Simulation summary

## Si0.5Ge0.5(100)-2×1 with one Cl saturating the dangling bond of each dimer atom, etch step (*Ge)2(*GeCl)SiCl + HCl(g) → (*Ge)(*GeCl)SiCl2 + *GeH (HCl breaking the Si-Ge back bond), Si center, neighbors before reaction Cl (2.04 Å), Ge (2.38 Å), Ge (2.39 Å) and Ge (2.46 Å), scission of the 2.38 Å bond, 1.22 nm² cell
r²SCAN+rVV10 results
remark: one random arrangement of the alloy
zero-point correction to the activation barrier (from the adsorbed state): -0.05 eV
zero-point correction to the transition-state energy (relative to the separated reactants): -0.03 eV
zero-point correction to the adsorption energy before reaction: 0.02 eV
zero-point correction to the reaction energy (from the separated reactants to the product): 0.05 eV

## Cl-covered Si(001)-2×1, strained by −3.0% in its plane, reaction H2(g) + Cl* → H* + HCl(g) (exchange with a surface group; the two bonds swap partners) at a surface Si atom, 2.22 nm² cell
r²SCAN+rVV10 results
zero-point correction to the activation barrier (from the adsorbed state): 0.03 eV
zero-point correction to the transition-state energy (relative to the separated reactants): 0.06 eV
zero-point correction to the adsorption energy before reaction: 0.03 eV
zero-point correction to the reaction energy (from the separated reactants to the separated products): 0.08 eV

## α-cristobalite SiO2(101) surface with 2.4 trimethylsiloxy groups/nm² and 2.4 OH/nm², etch step (*O)Si(CH3)3 + FNO(g) → (*O)SiF(CH3)2 + CH3(NO)(g) (FNO replacing CH3), 1.63 nm² surface cell
r²SCAN+rVV10 results
zero-point correction to the activation barrier (from the adsorbed state): 0.04 eV
zero-point correction to the transition-state energy (relative to the separated reactants): 0.05 eV
zero-point correction to the adsorption energy before reaction: 0.02 eV
zero-point correction to the reaction energy (from the separated reactants to the separated products): 0.04 eV

## clean Ge(001)-(2×1) surface, reaction Al (adatom) + Ge (top layer) → Al (top layer) + Ge (adatom) (an adatom's exchange into the top layer), 2.56 nm² surface cell
r²SCAN+rVV10 results
zero-point correction to the activation barrier: -0.01 eV
zero-point correction to the reaction energy: 0.00 eV

## Ru(0001) bearing 1.0 terrace F per nm², etch step *RuF3 + *F → RuF4(g) (the Ru is an adatom, and takes F from the terrace), 1.01 nm² surface cell
r²SCAN+rVV10 results
remark: a structure isn't fully relaxed
zero-point correction to the activation barrier: -0.01 eV

## clean Ge(001)-2×1, reaction Si3H8(g) → SiH(SiH3)2* + H* (dissociative adsorption) at neighbouring atoms of two dimers in one row (bare Ge and bare Ge), 2.56 nm² cell
r²SCAN+rVV10 results
zero-point correction to the activation barrier (from the adsorbed state): -0.08 eV
zero-point correction to the transition-state energy (relative to the separated reactants): -0.07 eV
zero-point correction to the adsorption energy before reaction: 0.01 eV
zero-point correction to the reaction energy (from the separated reactants to the product): 0.02 eV

## (0001) surface of β-Si3N4 covered by 6.0 NH2 and 6.0 NH per nm², reaction N-H* + SiMe3Cl → N-SiMe2Cl* + CH4 (first ligand exchange), 1.50 nm² surface cell
r²SCAN+rVV10 results
zero-point correction to the activation barrier (from the adsorbed state): -0.08 eV
zero-point correction to the transition-state energy (relative to the separated reactants): -0.05 eV
zero-point correction to the adsorption energy before reaction: 0.03 eV
zero-point correction to the reaction energy (from the separated reactants to the separated products): -0.03 eV

## AlN(10-10) facet whose top Al atoms each carry one OH and whose top N atoms each carry one H, etch step *Al + *OH + HF(g) → *Al-F + H2O(g) (HF turning OH into H2O), 0.93 nm² surface cell
r²SCAN+rVV10 results
remark: the surface is metastable, as it has a lower form
zero-point correction to the activation barrier (from the adsorbed state): -0.04 eV
zero-point correction to the transition-state energy (relative to the separated reactants): 0.06 eV
zero-point correction to the adsorption energy before reaction: 0.1 eV
zero-point correction to the reaction energy (from the separated reactants to the separated products): 0.01 eV

## 4H-SiC(0001), with one H on each top Si atom, etch step (*C)3SiH + HF(g) → (*C)3SiF + H2(g) (HF replacing H), 0.98 nm² cell
r²SCAN+rVV10 results
remark: on the hexagonally stacked one of this polytype's two terraces
zero-point correction to the activation barrier (from the adsorbed state): -0.06 eV
zero-point correction to the transition-state energy (relative to the separated reactants): -0.04 eV
zero-point correction to the adsorption energy before reaction: 0.03 eV
zero-point correction to the reaction energy (from the separated reactants to the separated products): -0.13 eV

## fluorinated α-Al2O3(0001) with 15.3 F/nm², ligand transfer F* + BCl3 → Cl* + BFCl2, which hands Cl to a top Al atom (originally bonded to 3 O and 3 F; already with 1 Cl in place of as many F), 1.37 nm² surface cell
r²SCAN+rVV10 results
zero-point correction to the activation barrier (from the adsorbed state): -0.04 eV
zero-point correction to the transition-state energy (relative to the separated reactants): -0.04 eV
zero-point correction to the adsorption energy before reaction: 0 eV

## otherwise H-covered GaN(0001), strained by −3.0% in its plane, reaction CH3* + H* → CH4(g) (recombinative desorption) at two neighbouring top atoms (Ga-CH3 and Ga-H), H on three top atoms in four, 0.99 nm² cell
r²SCAN+rVV10 results
zero-point correction to the activation barrier: -0.08 eV
zero-point correction to the reaction energy (to the separated products): 0.01 eV

## Mo(110) bearing 5.4 terrace Cl per nm², etch step *MoOCl + *Cl → MoOCl2(g) (the Mo is an adatom, and takes Cl from the terrace), 1.12 nm² surface cell
r²SCAN+rVV10 results
zero-point correction to the activation barrier: -0.02 eV

## clean Si(001)-(2×1) with a subsurface Sn atom under the reaction site, reaction GeH4(g) → GeH3* + H* (dissociative adsorption) at the two atoms of one dimer (bare Si and bare Si), 2.36 nm² surface cell
r²SCAN+rVV10 results
zero-point correction to the activation barrier (from the adsorbed state): -0.02 eV
zero-point correction to the transition-state energy (relative to the separated reactants): 0.00 eV
zero-point correction to the adsorption energy before reaction: 0.03 eV
zero-point correction to the reaction energy (from the separated reactants to the product): 0.05 eV

## hydroxylated monoclinic HfO2(-111), with 2.3 terminal OH and 2.3 bridging OH per nm², reaction O-H* + AlMe2(OiPr) → O-AlMe(OiPr)* + CH4 (first ligand exchange), 1.31 nm² supercell
r²SCAN+rVV10 results
zero-point correction to the activation barrier (from the adsorbed state): -0.12 eV
zero-point correction to the transition-state energy (relative to the separated reactants): -0.04 eV
zero-point correction to the adsorption energy before reaction: 0.08 eV
zero-point correction to the reaction energy (from the separated reactants to the separated products): 0.03 eV